WMoS4, sheet, +6% uniaxial strain in its plane, at right angles to a shortest lattice vector, other dimensions held by PET-OMat-S (machine-learned potential) -> lowest zone-center optical phonon frequency (negative if imaginary) 135.2 cm^-1
ordered W0.75Mo0.25O3 (P4), under uniaxial strain of -3% in the [001] direction, other dimensions fixed by DFT (PBE) -> energy relative to the unstrained structure 6.706 meV atom⁻¹, uniaxial stress (+ tensile, − compressive) -5.350 GPa